Calculated properties

Zr6Sb2N (C2/m) by DFT (r2SCAN) → mean Bader basin volume (Zr) 18.5 Å³, mean Bader basin volume (Sb) 29.8 Å³, mean Bader basin volume (N) 12.8 Å³
primitive tetragonal Rh4ErB4 by DFT (r2SCAN) → mean Bader basin volume (Er) 13.7 Å³, mean Bader basin volume (Rh) 14.7 Å³, mean Bader basin volume (B) 7.7 Å³
Ba2YGeSe5 (Cmc21) by r2SCAN+rVV10 → mean Bader basin volume (Ba) 27.1 Å³, mean Bader basin volume (Y) 15.8 Å³, mean Bader basin volume (Ge) 17.5 Å³, mean Bader basin volume (Se) 35.5 Å³
Hf2MgSc8 (C2/m) by DFT (r2SCAN) → mean Bader basin volume (Sc) 18.7 Å³, mean Bader basin volume (Mg) 30.5 Å³, mean Bader basin volume (Hf) 43.2 Å³